Simulation summary

Crystal; System; Functional; Remark; Result
Ru(CH2CHCHCH2)(PhEt) adsorbed on Ru(0001) precovered with 5.0 O per nm²; 1.59 nm² cell, PhEt: ethylbenzene; RPBE//rev-vdW-DF2; "the same calculation in rev-vdW-DF2 missed its lab check on clean surfaces; a pose with a barely broken bond is lower; an adsorbed state may be short-lived"; adsorption energy (negative if bound) 0.58 eV
acetic acid adsorbed on Ge(111), with one Cl on each top Ge atom; coverage 0.80 per nm², intact; ωB97M-V//r2SCAN+rVV10; not checked against measurements; adsorption energy (negative if bound) -0.25 eV
Al(CH3CH(CH2)CH3)2(dmap) adsorbed on Al/Cu-terminated η2-CuAl(001) (axes b < c < a); dmap: 1-dimethylamino-2-propoxide; r2SCAN+rVV10//rev-vdW-DF2; the same calculation in rev-vdW-DF2 missed its lab check; "adsorption energy (negative if bound) -2.52 eV; formation energy (against Al(s), CH4(g), H2O(g), NH3(g) and H2(g)) 6.68 eV"
CH3CH2OH adsorbed on Mo(110) precovered with 1.7 C6H6 per nm²; 1.75 nm² cell; optB88-vdW//rev-vdW-DF2; the same calculation in rev-vdW-DF2 missed its lab check on clean surfaces; adsorption energy (negative if bound) -0.81 eV
IrO3 adsorbed on Ir(100); -; r2SCAN+rVV10//rev-vdW-DF2; "the same calculation in rev-vdW-DF2 missed its lab check; some starts fell apart, so it may be short-lived"; "adsorption energy (negative if bound) -4.40 eV; formation energy (against Ir(s), H2O(g) and H2(g)) 2.82 eV"
aniline adsorbed on Si(111), with one F on each top Si atom; adsorbed as the whole molecule, 0.87 per square nanometre; r2SCAN+rVV10; "not checked against measurements; the gap nearly closes, so it's sensitive to the cell and method; an idealized termination"; adsorption energy (negative if bound) -0.39 eV
adsorbed N2H4 on Rh(111) (cyclopentadienyl precoverage 1.9 nm⁻²); surface cell area 1.57 nm²; rev-vdW-DF2; this method missed its lab check on clean surfaces; adsorption energy (negative if bound) -1.21 eV
SiH4 adsorbed on Si-terminated IrSi(011) (axes b < a < c) precovered with 5.1 F per nm²; 1.57 nm² cell; optB88-vdW//rev-vdW-DF2; "the same calculation in rev-vdW-DF2 missed its lab check on clean surfaces; an adsorbed state may be short-lived; it may split as it lands"; adsorption energy (negative if bound) -0.60 eV
SiH2I2(ads) on Si-terminated t-WSi2(112) (Br precoverage = 6.4 nm⁻²); slab area 1.24 × 10⁻¹⁴ cm² per cell; rev-vdW-DF2; "this method missed its lab check on clean surfaces; the surface itself rearranges; the layer has a lower arrangement that the search missed"; "adsorption energy (negative if bound) -0.47 eV; change in adsorption energy from the clean surface (positive if weaker) 0.16 eV"
Sc(N(CH3)2)3 adsorbed on Al/Sc-terminated Al3Sc(111) precovered with 3.4 CH3CH(CH2)CH3 per nm²; slab area 2.03 × 10⁻¹⁴ cm² per cell; RPBE//rev-vdW-DF2; the same calculation in rev-vdW-DF2 missed its lab check on clean surfaces; adsorption energy (negative if bound) 0.31 eV
EtCOOH adsorbed on bare monoclinic HfO2(-111); adsorbed as the whole molecule, 0.76 per square nanometre; HSE06-D3//r2SCAN+rVV10; "at best metastable, as a reacted form is lower in r2SCAN+rVV10; a bond of the surface opens"; adsorption energy (negative if bound) -2.07 eV
HF(ads) on Si-terminated t-MoSi2(112) (F precoverage = 9.7 nm⁻²); slab area 1.24 × 10⁻¹⁴ cm² per cell; rev-vdW-DF2; "this method missed its lab check on clean surfaces; the surface itself rearranges; may include a further rebuilding of the surface"; "adsorption energy (negative if bound) -0.32 eV; change in adsorption energy from the clean surface (positive if weaker) -0.06 eV"
cyclic CH2CH2CH2CHCH adsorbed on Al-terminated NiAl(100); -; rev-vdW-DF2; this method missed its lab check; "adsorption energy (negative if bound) -1.81 eV; formation energy (against CH4(g) and H2(g)) 3.00 eV"
acetylacetone (enol) adsorbed on GaN(10-10), with one NH2 on each top Ga and one H on each top N; adsorbed as the whole molecule, 1.01 per square nanometre; ωB97M-V//r2SCAN+rVV10; "not checked against measurements; at best metastable, as a reacted form is lower in r2SCAN+rVV10"; adsorption energy (negative if bound) -0.62 eV
SiMe4 adsorbed on chlorinated rutile TiO2(110), with 2.6 terminal Cl and 2.6 bridging Cl per nm²; adsorbed as the whole molecule, 0.87 per square nanometre; ωB97M-V//r2SCAN+rVV10; "not checked against measurements; depends on the slab's thickness; at best metastable, as a reacted form is lower in r2SCAN+rVV10"; adsorption energy (negative if bound) -0.71 eV